cementite-type Cr<sub>3</sub>C (010)/D0a Cu<sub>3</sub>Al (100) interface by r2SCAN+rVV10 → interface separation energy 4.46 J m⁻², shortest film–substrate distance 2.40 angstrom, work function difference (Cr<sub>3</sub>C minus Cu<sub>3</sub>Al) -0.51 eV
ZrO<sub>2</sub>–Ta<sub>3</sub>Co interface by r²SCAN (remark: a learned potential made the glass; this method failed a lab check: effective work function on HfO₂) → effective work function 4.010 eV
orthorhombic Si<sub>2</sub>CN<sub>4</sub> (100)/hexagonal Ru (0001) interface by r2SCAN+rVV10 (remark: an idealized interface; this method failed its lab check) → inverse areal capacitance of the interface with ions held fixed -2.7 m²/F, EOT increase with ions held fixed -0.9 angstrom
Sr<sub>0.5</sub>Ca<sub>0.5</sub>Hf<sub>0.25</sub>Sn<sub>0.75</sub>O<sub>3</sub>/PbSn<sub>0.75</sub>Hf<sub>0.25</sub>O<sub>3</sub> heterojunction on SrHfO<sub>3</sub>(001) by a dielectric-dependent hybrid+SOC → valence-band edge of Sr0.5Ca0.5Hf0.25Sn0.75O3 above that of PbSn0.75Hf0.25O3 -1.208 eV, calculated band gap E<sub>g</sub> of Sr<sub>0.5</sub>Ca<sub>0.5</sub>Hf<sub>0.25</sub>Sn<sub>0.75</sub>O<sub>3</sub> 5.184 eV, calculated band gap E<sub>g</sub> of PbSn0.75Hf0.25O3 3.758 eV
Ge in place of Si at the interface of ZrSi2(010) on Si(001), 1.69×10¹⁴ per cm² by r²SCAN (remark: the contact is strongly strained; an idealized interface; this method failed its lab check) → ΔE vs. main interface site (Si site, Si interior) 0.04 eV, energy at the substitutional site in the seventh Si atomic layer relative to the main interface site 0.04 eV, solute energy relative to the main interface site (Si site, third atomic layer on the Si side) 0.05 eV, energy change on moving the impurity from the main interface site to a substitutional site in the second atomic layer of Si 0.08 eV, energy change on moving the impurity from the main interface site to a substitutional site in the first silicon atomic layer 0.18 eV, relative energy (Si site in the 2nd atomic layer of ZrSi<sub>2</sub> vs. main interface site) 0.00 eV
4H-SiC (000-1) with a ScNi<sub>5</sub> overlayer by r²SCAN → interface energy per unit area 0.68 J m⁻²
β-Ga<sub>2</sub>O<sub>3</sub> (010) with a Pd<sub>2</sub>B overlayer by r2SCAN with HSE06 band edges (remark: this method failed its lab check) → n-type SBH 0.85 eV, p-type SBH 3.34 eV
AlGaN<sub>2</sub> (000-1) with a Fe<sub>3</sub>Si overlayer by r2SCAN with HSE06 band edges (remark: this method failed its lab check) → n-type SBH 1.67 eV, p-type SBH 2.51 eV
Mg<sub>0.6875</sub>Cd<sub>0.3125</sub>S/MgS heterojunction on GaAs(001) by HSE06+SOC → conduction-band edge of MgS above that of Mg0.6875Cd0.3125S 0.604 eV, valence-band edge of Mg0.6875Cd0.3125S above that of MgS 0.404 eV, calculated band gap E<sub>g</sub> of Mg0.6875Cd0.3125S 3.526 eV, calculated band gap E<sub>g</sub> of MgS 4.534 eV
Ir(001) on ThO2(110) (fluorite structure) by r2SCAN+rVV10 (remark: this method failed a lab check: a work of adhesion's change between two substrates) → work of interfacial separation per unit area 1.66 J m⁻², effective work of adhesion min(W<sub>sep</sub>, 2γ_metal) 1.66 J m⁻², Young's contact angle 122 deg
V on Si(110) by r²SCAN → interface energy per unit area 0.07 J m⁻²
ZrO<sub>2</sub>–Co<sub>3</sub>Ta interface by r²SCAN (remark: a learned potential made the glass; this method failed a lab check: effective work function on HfO₂) → effective work function 4.106 eV
Al<sub>2</sub>O<sub>3</sub>–Mo<sub>3</sub>Zr interface by r2SCAN with HSE06 band edges (remark: a learned potential made the glass; doubtful) → p-type SBH 4.675 eV
KNbO3/Ba0.5Ca0.5TiO3 on SrTiO3(001) by a dielectric-dependent hybrid+SOC → valence-band edge of KNbO<sub>3</sub> above that of Ba<sub>0.5</sub>Ca<sub>0.5</sub>TiO<sub>3</sub> -0.214 eV, calculated band gap E<sub>g</sub> of KNbO<sub>3</sub> 2.983 eV, calculated band gap E<sub>g</sub> of Ba<sub>0.5</sub>Ca<sub>0.5</sub>TiO<sub>3</sub> 3.390 eV
orthorhombic PdS<sub>2</sub> (001) on top of cubic CsPbCl<sub>3</sub> (100) by r2SCAN+rVV10 with HSE06 band edges → valence-band edge of PdS<sub>2</sub> above that of CsPbCl<sub>3</sub> -0.53 eV
rhombohedral Ba<sub>3</sub>As<sub>2</sub>O<sub>8</sub> (01-12)/tetragonal CuGaSe<sub>2</sub> (110) interface by r2SCAN+rVV10 → interface separation energy 0.73 J m⁻², shortest film–substrate distance 1.94 angstrom, interface dipole potential step ΔV -2.04 eV